{"compound": "low-density a-InGaZnO₄ model with ρ = 4.75 g·cm⁻³", "system": "Ga atom (neighbours O at 1.82, 1.84, 1.88 and 1.89 Å; nearest metal In at 2.79 Å; 4.7 Å from the defect) at an O vacancy (charge +1; the missing O was bonded to 3 In and 1 Ga; nearest metals In at 2.0 Å, In at 2.3 Å, In at 2.5 Å, Ga at 2.7 Å and Zn at 3.5 Å)", "method": "HSE06 on r²SCAN geometries", "remark": "a learned potential made the glass; this form is never the stable one in HSE06", "net s spin on the atom (in its PAW sphere) [electrons]": 0.004, "net p spin on the atom (in its PAW sphere) [electrons]": 0.003, "net d spin on the atom (in its PAW sphere) [electrons]": 0.001}
{"compound": "amorphous GaZnO_x (Ga/Zn = 1/1)", "system": "O atom (neighbours Ga at 1.83 Å (which has 3 O), Zn at 1.94 Å (4 O), Ga at 1.99 Å (5 O); 5.79 Å from the defect) at an O vacancy holding one H (charge 0; as H on metal; the missing O was bonded to 2 Ga and 1 Zn; nearest metals Zn at 1.9 Å, Ga at 1.9 Å, Ga at 2.3 Å, Zn at 3.3 Å and Ga at 3.3 Å)", "method": "LAK on r²SCAN geometries", "remark": "a learned potential made the glass; this form is never the stable one in HSE06", "net s spin on the atom (in its PAW sphere) [electrons]": 0.004, "net p spin on the atom (in its PAW sphere) [electrons]": 0.088}
{"compound": "amorphous indium gallium zinc oxide with an atomic ratio of In:Ga:Zn = 5:1:6", "system": "In atom (neighbours O at 2.13, 2.15, 2.15, 2.22, 2.24 and 2.26 Å; nearest metal Zn at 2.97 Å; 4.42 Å from the defect) at interstitial H (charge 0; as H on metal; nearest metals Zn at 1.7 Å, In at 2.3 Å, In at 2.5 Å, In at 3.1 Å and Zn at 3.2 Å)", "method": "HSE06 on r²SCAN geometries", "remark": "a learned potential made the glass; the structure isn't a minimum in HSE06; this form is never the stable one in HSE06", "net s spin on the atom (in its PAW sphere) [electrons]": -0.001, "net p spin on the atom (in its PAW sphere) [electrons]": 0.000, "net d spin on the atom (in its PAW sphere) [electrons]": 0.001}
{"compound": "amorphous indium gallium zinc oxide with an atomic ratio of In:Ga:Zn = 1:1:2", "system": "O atom (neighbours Ga at 1.81 Å (which has 3 O), In at 2.10 Å (6 O), In at 2.25 Å (6 O); 2.85 Å from the defect) at an O vacancy (charge +1; the missing O was bonded to 1 Ga and 3 Zn; nearest metals Ga at 1.8 Å, Zn at 2.1 Å, Zn at 2.2 Å, Zn at 2.2 Å and In at 2.9 Å)", "method": "LAK on r²SCAN geometries", "remark": "a learned potential made the glass; it may ionize in a larger cell; this form is never the stable one in HSE06", "net s spin on the atom (in its PAW sphere) [electrons]": 0.005, "net p spin on the atom (in its PAW sphere) [electrons]": 0.058}
{"compound": "amorphous indium gallium zinc oxide with an atomic ratio of In:Ga:Zn = 1:2:1", "system": "In atom (neighbours O at 2.07, 2.14, 2.14, 2.21 and 2.31 Å; nearest metal Ga at 2.96 Å; 5.26 Å from the defect) at an O vacancy (charge +1; the missing O was bonded to 1 In, 2 Ga and 1 Zn; nearest metals Ga at 1.8 Å, In at 1.9 Å, Ga at 2.1 Å, Zn at 2.5 Å and Zn at 3.5 Å)", "method": "r²SCAN", "remark": "a learned potential made the glass; this form is never the stable one in HSE06", "net s spin on the atom (in its PAW sphere) [electrons]": 0.004, "net p spin on the atom (in its PAW sphere) [electrons]": 0.002, "net d spin on the atom (in its PAW sphere) [electrons]": 0.001}
{"compound": "amorphous indium gallium zinc oxide with an atomic ratio of In:Ga:Zn = 1:3:2", "system": "O atom (neighbours Ga at 1.77 Å (which has 3 O), Ga at 1.86 Å (4 O); 2.76 Å from the defect) at an O vacancy (charge +1; the missing O was bonded to 2 Ga and 1 Zn; nearest metals Ga at 1.9 Å, Zn at 2.0 Å, Ga at 2.2 Å, Ga at 3.7 Å and Zn at 3.9 Å)", "method": "LAK on r²SCAN geometries", "remark": "a learned potential made the glass; this form is never the stable one in HSE06", "net s spin on the atom (in its PAW sphere) [electrons]": 0.004, "net p spin on the atom (in its PAW sphere) [electrons]": 0.054}
{"compound": "amorphous indium gallium zinc oxide with an atomic ratio of In:Ga:Zn = 2:1:2", "system": "Ga atom (neighbours O at 1.86, 1.86, 1.87 and 1.92 Å; H at 1.99 Å; nearest metal Zn at 2.89 Å; 1.99 Å from the defect) at interstitial H (charge 0; as H on metal; nearest metals Zn at 1.7 Å, Ga at 2.0 Å, In at 2.9 Å, In at 3.0 Å and Ga at 3.2 Å)", "method": "HSE06 on r²SCAN geometries", "remark": "a learned potential made the glass; the structure isn't a minimum in HSE06; this form is never the stable one in HSE06", "net s spin on the atom (in its PAW sphere) [electrons]": -0.008, "net p spin on the atom (in its PAW sphere) [electrons]": -0.010, "net d spin on the atom (in its PAW sphere) [electrons]": 0.007}
{"compound": "amorphous indium gallium zinc oxide with an atomic ratio of In:Ga:Zn = 4:1:1", "system": "In atom (neighbours O at 2.05, 2.14, 2.16 and 2.25 Å; nearest metal In at 3.38 Å; 1.98 Å from the defect) at an O vacancy (charge +1; the missing O was bonded to 2 In and 1 Ga; nearest metals In at 1.9 Å, In at 2.0 Å, Ga at 2.8 Å, In at 3.2 Å and In at 4.0 Å)", "method": "LAK on r²SCAN geometries", "remark": "a learned potential made the glass; it may ionize in a larger cell; this form is never the stable one in HSE06", "net s spin on the atom (in its PAW sphere) [electrons]": 0.055, "net p spin on the atom (in its PAW sphere) [electrons]": 0.051, "net d spin on the atom (in its PAW sphere) [electrons]": 0.007}
{"compound": "amorphous Ga-Zn oxide (Ga:Zn = 1:2)", "system": "O atom (neighbours Ga at 1.83 Å (which has 3 O), Zn at 1.95 Å (4 O), Zn at 2.01 Å (4 O); 3.25 Å from the defect) at an O vacancy (charge +1; the missing O was bonded to 1 Ga and 3 Zn; nearest metals Ga at 1.7 Å, Zn at 1.8 Å, Zn at 2.6 Å, Zn at 2.6 Å and Zn at 3.5 Å)", "method": "r²SCAN", "remark": "a learned potential made the glass; this form is never the stable one in HSE06", "net s spin on the atom (in its PAW sphere) [electrons]": 0.005, "net p spin on the atom (in its PAW sphere) [electrons]": 0.062}
{"compound": "amorphous InZnO_x (In/Zn = 1/2)", "system": "O atom (neighbours Zn at 1.92 Å (which has 4 O), In at 2.06 Å (4 O), In at 2.16 Å (6 O), Zn at 2.22 Å (5 O); 2.39 Å from the defect) at interstitial H (charge 0; as H on metal; nearest metals Zn at 1.7 Å, In at 2.0 Å, Zn at 2.3 Å, In at 2.8 Å and In at 2.9 Å)", "method": "r²SCAN", "remark": "a learned potential made the glass; the structure isn't a minimum in HSE06; this form is never the stable one in HSE06", "net s spin on the atom (in its PAW sphere) [electrons]": 0.003, "net p spin on the atom (in its PAW sphere) [electrons]": 0.101}
{"compound": "amorphous InGaO_x (In/Ga = 1/5)", "system": "In atom (neighbours O at 2.09, 2.12, 2.17, 2.22, 2.24 and 2.32 Å; nearest metal Ga at 3.21 Å; 3.74 Å from the defect) at an O vacancy holding one H (charge 0; as H on metal; the missing O was bonded to 1 In and 2 Ga; nearest metals In at 1.9 Å, Ga at 2.0 Å, Ga at 2.3 Å, Ga at 3.2 Å and Ga at 3.6 Å)", "method": "r²SCAN", "remark": "a learned potential made the glass; this form is never the stable one in HSE06", "net s spin on the atom (in its PAW sphere) [electrons]": -0.001, "net p spin on the atom (in its PAW sphere) [electrons]": -0.001, "net d spin on the atom (in its PAW sphere) [electrons]": 0.000}
{"compound": "amorphous GaZnO_x (Ga/Zn = 5/1)", "system": "O atom (neighbours Ga at 1.86 Å (which has 5 O), Zn at 1.89 Å (3 O), Zn at 1.99 Å (4 O), Zn at 2.40 Å (4 O); 2.38 Å from the defect) at an O vacancy holding two H (charge +1; as two H on metals; the missing O was bonded to 2 Ga and 2 Zn; nearest metals Ga at 2.0 Å, Zn at 2.0 Å, Zn at 2.3 Å, Ga at 2.4 Å and Ga at 3.3 Å)", "method": "LAK on r²SCAN geometries", "remark": "a learned potential made the glass; this form is never the stable one in HSE06", "net s spin on the atom (in its PAW sphere) [electrons]": 0.005, "net p spin on the atom (in its PAW sphere) [electrons]": 0.176}
{"compound": "amorphous InZnO_x (In/Zn = 5/1)", "system": "H atom (neighbours Zn at 1.70 Å (which has 4 O), In at 2.41 Å (4 O); nearest O at 2.34 and 2.62 Å) at an O vacancy holding two H (charge +1; as two H on metals; the missing O was bonded to 3 In; nearest metals In at 2.1 Å, In at 2.1 Å, In at 2.2 Å, Zn at 3.3 Å and Zn at 3.4 Å)", "method": "r²SCAN", "remark": "a learned potential made the glass; the structure isn't a minimum in HSE06; this form is never the stable one in HSE06", "net s spin on the atom (in its PAW sphere) [electrons]": 0.178}
{"compound": "non-crystalline Ga₂O₃", "system": "Ga atom (neighbours O at 1.81, 1.86, 1.86 and 1.86 Å; nearest metal Ga at 2.78 Å; 4.67 Å from the defect) at an O vacancy (charge +1; the missing O was bonded to 3 Ga; nearest metals Ga at 1.7 Å, Ga at 2.5 Å, Ga at 2.6 Å, Ga at 3.6 Å and Ga at 3.6 Å)", "method": "HSE06 on r²SCAN geometries", "remark": "a learned potential made the glass; this form is never the stable one in HSE06", "net s spin on the atom (in its PAW sphere) [electrons]": 0.002, "net p spin on the atom (in its PAW sphere) [electrons]": 0.002, "net d spin on the atom (in its PAW sphere) [electrons]": 0.001}
{"compound": "amorphous indium gallium zinc oxide with an atomic ratio of In:Ga:Zn = 3:2:1", "system": "In atom (neighbours O at 2.08, 2.10, 2.17, 2.17 and 2.18 Å; nearest metal In at 3.10 Å; 4.93 Å from the defect) at an O vacancy (charge +1; the missing O was bonded to 3 In and 1 Ga; nearest metals Ga at 1.8 Å, In at 2.3 Å, In at 2.6 Å, In at 2.7 Å and In at 3.7 Å)", "method": "LAK on r²SCAN geometries", "remark": "a learned potential made the glass; this form is never the stable one in HSE06", "net s spin on the atom (in its PAW sphere) [electrons]": 0.003, "net p spin on the atom (in its PAW sphere) [electrons]": 0.001, "net d spin on the atom (in its PAW sphere) [electrons]": 0.000}
{"compound": "amorphous Ga-Zn oxide (Ga:Zn = 2:1)", "system": "Ga atom (neighbours O at 1.80, 1.82 and 1.86 Å; nearest metal Zn at 2.97 Å; 1.78 Å from the defect) at an O vacancy (charge +1; the missing O was bonded to 2 Ga and 1 Zn; nearest metals Ga at 1.7 Å, Ga at 1.8 Å, Zn at 2.2 Å, Zn at 3.0 Å and Ga at 3.0 Å)", "method": "HSE06 on r²SCAN geometries", "remark": "a learned potential made the glass; this form is never the stable one in HSE06", "net s spin on the atom (in its PAW sphere) [electrons]": 0.021, "net p spin on the atom (in its PAW sphere) [electrons]": 0.033, "net d spin on the atom (in its PAW sphere) [electrons]": 0.014}
{"compound": "amorphous indium gallium zinc oxide with an atomic ratio of In:Ga:Zn = 2:3:1", "system": "Ga atom (neighbours O at 1.85, 1.86, 1.89 and 2.07 Å; H at 1.84 Å; nearest metal Zn at 2.94 Å; 1.84 Å from the defect) at an O vacancy holding one H (charge 0; as H on metal; the missing O was bonded to 1 In and 2 Ga; nearest metals In at 1.8 Å, Ga at 1.9 Å, Ga at 2.4 Å, Zn at 2.8 Å and In at 3.0 Å)", "method": "r²SCAN", "remark": "a learned potential made the glass; this form is never the stable one in HSE06", "net s spin on the atom (in its PAW sphere) [electrons]": 0.010, "net p spin on the atom (in its PAW sphere) [electrons]": 0.017, "net d spin on the atom (in its PAW sphere) [electrons]": 0.014}
{"compound": "amorphous indium gallium zinc oxide with an atomic ratio of In:Ga:Zn = 4:2:3", "system": "O atom (neighbours Zn at 1.99 Å (which has 4 O), In at 2.06 Å (4 O), In at 2.18 Å (6 O), In at 2.18 Å (6 O); 3.22 Å from the defect) at an O vacancy (charge +1; the missing O was bonded to 3 In and 1 Zn; nearest metals Zn at 2.0 Å, In at 2.1 Å, In at 2.6 Å, In at 3.1 Å and Zn at 3.6 Å)", "method": "HSE06 on r²SCAN geometries", "remark": "a learned potential made the glass; it may ionize in a larger cell; this form is never the stable one in HSE06", "net s spin on the atom (in its PAW sphere) [electrons]": 0.005, "net p spin on the atom (in its PAW sphere) [electrons]": 0.036}
{"compound": "amorphous indium gallium zinc oxide with an atomic ratio of In:Ga:Zn = 2:1:1", "system": "In atom (neighbours O at 2.12, 2.12, 2.17 and 2.20 Å; nearest metal Zn at 3.08 Å; 1.89 Å from the defect) with the most spin in its sphere at an O vacancy (charge +1; the missing O was bonded to 1 In, 1 Ga and 1 Zn; nearest metals Ga at 1.7 Å, In at 1.9 Å, Zn at 2.0 Å, Ga at 3.2 Å and Zn at 3.5 Å)", "method": "r²SCAN", "remark": "a learned potential made the glass; this form is never the stable one in HSE06", "net s spin on the atom (in its PAW sphere) [electrons]": 0.068, "net p spin on the atom (in its PAW sphere) [electrons]": 0.060, "net d spin on the atom (in its PAW sphere) [electrons]": 0.012}
{"compound": "amorphous In-Ga-Zn oxide (In:Ga:Zn = 3:1:2)", "system": "H atom (neighbours In at 2.40 Å (which has 5 O); nearest O at 2.40 and 2.58 Å) with the most spin in its sphere at interstitial H (charge 0; as H on metal; nearest metals In at 2.4 Å, Zn at 2.7 Å, Zn at 2.8 Å, Zn at 3.0 Å and In at 3.1 Å)", "method": "HSE06 on r²SCAN geometries", "remark": "a learned potential made the glass; the structure isn't a minimum in HSE06; this form is never the stable one in HSE06", "net s spin on the atom (in its PAW sphere) [electrons]": 0.348}
{"compound": "amorphous InGaO_x (In/Ga = 1/1)", "system": "In atom (neighbours O at 2.09, 2.18, 2.19, 2.21, 2.22 and 2.42 Å; nearest metal Ga at 3.15 Å; 4.11 Å from the defect) at an O vacancy holding one H (charge 0; as H on metal; the missing O was bonded to 2 In and 1 Ga; nearest metals Ga at 1.8 Å, In at 2.3 Å, In at 2.6 Å, In at 3.7 Å and In at 3.7 Å)", "method": "r²SCAN", "remark": "a learned potential made the glass; it may ionize in a larger cell; this form is never the stable one in HSE06", "net s spin on the atom (in its PAW sphere) [electrons]": 0.005, "net p spin on the atom (in its PAW sphere) [electrons]": 0.002, "net d spin on the atom (in its PAW sphere) [electrons]": 0.000}
{"compound": "amorphous indium gallium zinc oxide with an atomic ratio of In:Ga:Zn = 1:1:4", "system": "O atom (neighbours Ga at 1.87 Å (which has 4 O), Zn at 1.97 Å (3 O), Zn at 2.02 Å (4 O), Zn at 2.10 Å (5 O); 2.85 Å from the defect) at an O vacancy (charge +1; the missing O was bonded to 1 In and 3 Zn; nearest metals Zn at 1.7 Å, Zn at 1.9 Å, In at 2.1 Å, Zn at 2.5 Å and Ga at 3.6 Å)", "method": "HSE06 on r²SCAN geometries", "remark": "a learned potential made the glass; it may ionize in a larger cell; this form is never the stable one in HSE06", "net s spin on the atom (in its PAW sphere) [electrons]": 0.005, "net p spin on the atom (in its PAW sphere) [electrons]": 0.039}
{"compound": "amorphous InZnO_x (In/Zn = 1/1)", "system": "O atom (neighbours Zn at 1.98 Å (which has 4 O), In at 2.10 Å (6 O), In at 2.13 Å (6 O), In at 2.51 Å (6 O); H at 2.16 Å; 2.16 Å from the defect) at interstitial H (charge 0; as H on metal; nearest metals Zn at 1.7 Å, In at 2.2 Å, Zn at 2.3 Å, In at 2.6 Å and Zn at 2.9 Å)", "method": "r²SCAN", "remark": "a learned potential made the glass; the structure isn't a minimum in HSE06; this form is never the stable one in HSE06", "net s spin on the atom (in its PAW sphere) [electrons]": 0.004, "net p spin on the atom (in its PAW sphere) [electrons]": 0.125}
{"compound": "amorphous indium gallium zinc oxide with an atomic ratio of In:Ga:Zn = 1:3:6", "system": "Ga atom (neighbours O at 1.83, 1.84, 1.87 and 1.90 Å; nearest metal Zn at 2.96 Å; 2.39 Å from the defect) at interstitial H (charge 0; as H on metal; nearest metals Zn at 1.8 Å, Zn at 1.8 Å, Ga at 2.4 Å, Ga at 2.7 Å and Zn at 3.0 Å)", "method": "r²SCAN", "remark": "a learned potential made the glass; the structure isn't a minimum in HSE06; this form is never the stable one in HSE06", "net s spin on the atom (in its PAW sphere) [electrons]": -0.002, "net p spin on the atom (in its PAW sphere) [electrons]": -0.003, "net d spin on the atom (in its PAW sphere) [electrons]": 0.000}
{"compound": "amorphous indium gallium zinc oxide with an atomic ratio of In:Ga:Zn = 2:1:3", "system": "In atom (neighbours O at 2.06, 2.10, 2.15, 2.18 and 2.21 Å; nearest metal Zn at 3.07 Å; 4.63 Å from the defect) at an O vacancy holding one H (charge 0; as H on metal; the missing O was bonded to 2 In and 2 Zn; nearest metals Zn at 1.9 Å, In at 2.0 Å, Zn at 2.0 Å, In at 2.5 Å and In at 3.5 Å)", "method": "r²SCAN", "remark": "a learned potential made the glass; it may ionize in a larger cell; this form is never the stable one in HSE06", "net s spin on the atom (in its PAW sphere) [electrons]": 0.003, "net p spin on the atom (in its PAW sphere) [electrons]": 0.000, "net d spin on the atom (in its PAW sphere) [electrons]": 0.000}
{"compound": "amorphous In-Zn oxide (In:Zn = 1:5)", "system": "O atom (neighbours Zn at 2.04 Å (which has 5 O), Zn at 2.05 Å (4 O), In at 2.22 Å (6 O), In at 2.31 Å (5 O), In at 2.61 Å (6 O); H at 2.25 Å; 2.25 Å from the defect) at interstitial H (charge 0; as H on metal; nearest metals Zn at 1.7 Å, Zn at 2.2 Å, Zn at 2.6 Å, In at 2.6 Å and Zn at 2.6 Å)", "method": "HSE06 on r²SCAN geometries", "remark": "a learned potential made the glass; this form is never the stable one in HSE06", "net s spin on the atom (in its PAW sphere) [electrons]": 0.004, "net p spin on the atom (in its PAW sphere) [electrons]": 0.081}
{"compound": "non-crystalline In₂O₃", "system": "H atom (neighbours In at 1.80 Å (which has 4 O); nearest O at 2.85 and 2.94 Å) at an O vacancy holding one H (charge 0; as H on metal; the missing O was bonded to 3 In; nearest metals In at 2.1 Å, In at 2.5 Å, In at 2.5 Å, In at 3.3 Å and In at 3.6 Å)", "method": "HSE06 on r²SCAN geometries", "remark": "a learned potential made the glass; it may ionize in a larger cell; this form is never the stable one in HSE06", "net s spin on the atom (in its PAW sphere) [electrons]": 0.007}